First-principles data

According to r2SCAN+rVV10, the band of the torsion of OH bonded to Hf (one mode per cell) at the reacting site before the step O-H* + O-Hf(OH)3* → (O)2Hf(OH)2* + H2O (earlier: HfCl4 binds at O-H and loses Cl as HCl, then H2O replaces the grafted group's Cl with OH, releasing HCl (three times)) on amorphous SiO2 with 4.1 OH per nm² (1.5 nm² cell) (remark: such values missed their lab check in r2SCAN+rVV10; one small patch, and a learned potential made the glass; less sure, as it couples to atoms that were held) has a harmonic vibrational frequency of 498 cm^-1 and a harmonic wavenumber with deuterium substituted for hydrogen of 360 cm^-1.